Computed values

WPtPd (space group Imm2); r²SCAN; calculated energy band gap 0.00 eV
Mg2GeO4 (space group Fd-3m); WC; calculated energy band gap 3.21 eV; vs experimental value: Mg2GeO4 (spinel, Fd-3m): optical gap 5.1 eV (film, spectroscopic ellipsometry)